Compound & Symmetry & System & Theory & Remark & Result \\
\hline
orthorhombic TaSe$_{5}$ & Cmcm & under biaxial strain of +0.5% in the (100) plane & r2SCAN+D3(BJ) & - & lattice constant a 3.510 Å; cell length b 13.51 Å; c lattice constant 12.61 Å; ρ$_{calc}$ 6.396 g/cm^3; mean nearest-neighbour distance 2.521 Å; shortest bond length from Ta to its first coordination sphere 2.603 Å \\
Ba2CoB2O6 & R-3m & - & SOGGA & - & formation energy from the elements -2.4 eV per atom \\
monoclinic Cu$_{2}$SiSe$_{3}$ & Cc & under biaxial strain of +3% in the (100) plane & DFT-HSE06 & - & calculated direct band gap 1.207 eV; median optical excitation energy 4.599 eV \\
cubic Nb$_{4}$CuTe$_{8}$ & F-43m & at the lattice parameters of V$_{4}$CuTe$_{8}$ & DFT-PBEsol & - & calculated E$_{g}$ 0.0 eV \\
trigonal InSbSSe$_{2}$ & P3m1 & +1% uniaxial strain parallel to [11-20] & DFT (LDA) & - & calculated E$_{g}$ 0.1 eV \\
Al2Ge2O7 & C2/m & at 9 GPa & G0W0+BSE & - & refractive index at λ = 589 nm from the Bethe–Salpeter equation 1.751 \\
MnRh7 & Fm-3m & - & DFT-r2SCAN & - & DOS within ~0.4 eV of E$_{F}$ 1.169 states/eV per atom; largest local magnetic moment (spin contribution) 3.900 μB \\
monoclinic PbSn$_{2}$ZnSe$_{4}$ & P2/m & - & vdW-DF-C09 & doubtful: it includes the strain energy of another functional's geometry & formation energy from the elements -0.5 eV per atom \\
trigonal Ba$_{2}$Mg$_{6}$In & P-3m1 & - & DFT-HSE06 & - & lowest Γ-point phonon frequency excluding acoustic modes (imaginary reported as negative) 57.29 cm-1 \\
tetragonal Pt$_{7}$GeSi$_{6}$ & P4/mmm & - & SevenNet-0 (machine-learned potential) & doubtful: it relaxed to a cell whose proportions differ from the given one's by over 8% & formation energy from the elements -0.3 eV per atom \\
trigonal BaSr$_{2}$Ti$_{3}$O$_{9}$ & P-3m1 & under biaxial strain of +0.8% in the (0001) plane & DFT-r2SCAN & - & lattice constant a 5.621 Å; c lattice constant 6.793 Å; ρ$_{calc}$ 5.361 g/cm^3; mean nearest-neighbour distance 2.136 Å; shortest bond length from Ba to its first coordination sphere 2.811 Å; maximum distance from Ba to its first-shell neighbors 2.813 Å \\
hexagonal Zr$_{3}$N & P6$_{3}$22 & at the lattice parameters of Ti$_{3}$N & DFT-PBEsol & - & DOS within ~0.2 eV of E$_{F}$ 1.005 states/eV per atom \\